Crystal & Space group & Functional & Result \\
\hline
tetragonal La-Ni-Zn-Sn compound La$_2$Ni$_4$ZnSn$_3$ & P$\bar{4}$m2 & r²SCAN & bare conduction-electron plasma energy E$_p$ 3.72 eV; lowest bare plasma energy over all polarisations 3.07 eV; lowest volume plasmon energy E$_p$ 13.36 eV; plasmonic figure of merit −ε′/ε″ at 633 nm 0.23; total solar absorptance of an opaque surface 44 %; visible transmittance T$_{vis}$ at a film thickness of 10 nm 37 % \\
orthorhombic Sr-Au-Ga compound Sr$_4$AuGa$_3$ & Pmm2 & r²SCAN & bare conduction-electron plasma energy E$_p$ 2.88 eV; lowest bare plasma energy over all polarisations 1.52 eV; lowest volume plasmon energy E$_p$ 10.54 eV; plasmonic figure of merit −ε′/ε″ at 633 nm 0.35; total solar absorptance of an opaque surface 46 %; visible transmittance T$_{vis}$ at a film thickness of 10 nm 45 % \\
orthorhombic Ba-Ag-Au compound Ba$_2$Ag$_2$Au$_3$ & Cmcm & r²SCAN & bare conduction-electron plasma energy E$_p$ 2.91 eV; lowest bare plasma energy over all polarisations 2.52 eV; lowest volume plasmon energy E$_p$ 7.12 eV; plasmonic figure of merit −ε′/ε″ at 633 nm 0.35; total solar absorptance of an opaque surface 44 %; visible transmittance T$_{vis}$ at a film thickness of 10 nm 37 % \\
tetragonal Ta-Cu-Au compound TaCuAu$_4$ & P4/mmm & r²SCAN & bare conduction-electron plasma energy E$_p$ 6.20 eV; lowest bare plasma energy over all polarisations 4.81 eV; plasmonic figure of merit −ε′/ε″ at 633 nm 0.87; total solar absorptance of an opaque surface 30 %; visible transmittance T$_{vis}$ at a film thickness of 10 nm 34 %; bandwidth of hyperbolic dispersion 0.00 eV \\
ScAu8Zn4 & I4/mmm & r²SCAN & bare conduction-electron plasma energy E$_p$ 5.51 eV; lowest bare plasma energy over all polarisations 5.30 eV; plasmonic figure of merit −ε′/ε″ at 633 nm 1.0; total solar absorptance of an opaque surface 27 %; visible transmittance T$_{vis}$ at a film thickness of 10 nm 26 %; bandwidth of hyperbolic dispersion 0.00 eV \\
tetragonal Nb-Cu-In compound Nb$_2$CuIn & P4/mmm & r²SCAN & bare conduction-electron plasma energy E$_p$ 5.40 eV; lowest bare plasma energy over all polarisations 3.63 eV; lowest volume plasmon energy E$_p$ 15.30 eV; total solar absorptance of an opaque surface 40 %; visible transmittance T$_{vis}$ at a film thickness of 10 nm 24 %; bandwidth of hyperbolic dispersion 0.00 eV \\
orthorhombic LaPt$_5$Si$_3$ (lanthanum platinum silicide) & Cmcm & r²SCAN & bare conduction-electron plasma energy E$_p$ 3.15 eV; lowest bare plasma energy over all polarisations 2.57 eV; lowest volume plasmon energy E$_p$ 16.02 eV; total solar absorptance of an opaque surface 48 %; visible transmittance T$_{vis}$ at a film thickness of 10 nm 29 %; bandwidth of hyperbolic dispersion 0.00 eV \\
tetragonal Sr-La compound SrLa$_5$ & P4/mmm & r²SCAN & bare conduction-electron plasma energy E$_p$ 2.13 eV; lowest bare plasma energy over all polarisations 0.85 eV; lowest volume plasmon energy E$_p$ 9.23 eV; plasmonic figure of merit −ε′/ε″ at 633 nm 0.44; total solar absorptance of an opaque surface 35 %; visible transmittance T$_{vis}$ at a film thickness of 10 nm 23 % \\